First-principles data

amorphous SiO2 with 4.1 OH per nm², reaction O-H* + Ru(EtCp)2 → O-Ru(EtCp)* + EtCpH (Ru(EtCp)2 = bis(ethylcyclopentadienyl)ruthenium) at a full inhibitor layer of (diethylamino)trimethylsilane (bound by SiMe3(NEt2) + H* → SiC3H9* + C4H11N; 2.8 per nm²), 1.45 nm² cell, gas at 10 Pa by transition-state theory on HSE06-D3(BJ)//r2SCAN+rVV10 (remark: not checked against measurements; from a constrained structure, not a true saddle; one patch of a glass that a learned potential made; the final products' energy is unknown; the slab has a lower form; with estimated vibrations) → log10 of the net rate per site in s⁻¹ at 150 °C, for this reaction in the absence of competing ones -66.4, log10 of the net rate per site in s⁻¹ at 250 °C, for this reaction in the absence of competing ones -54.3, log10 of the net rate per site in s⁻¹ at 350 °C, for this reaction in the absence of competing ones -46.1
β-Si3N4(0001) with mixed OH/NH termination (6.0 and 6.0 groups per nm², respectively), reaction O-H* + Ru(EtCp)2 → O-Ru(EtCp)* + EtCpH (Ru(EtCp)2 = bis(ethylcyclopentadienyl)ruthenium), 1.50 nm² slab cell, gas phase at 10 Pa by transition-state theory on r2SCAN+rVV10 (remark: this method missed its lab check on sticking probabilities; the slab has a lower form) → log10 of the net rate per site in s⁻¹ at 150 °C, for this reaction in the absence of competing ones -18.9, log10 of the net rate per site in s⁻¹ at 250 °C, for this reaction in the absence of competing ones -14.3, log10 of the net rate per site in s⁻¹ at 350 °C, for this reaction in the absence of competing ones -11.2, log10 of the net rate per site in s⁻¹ at 450 °C, for this reaction in the absence of competing ones -9.0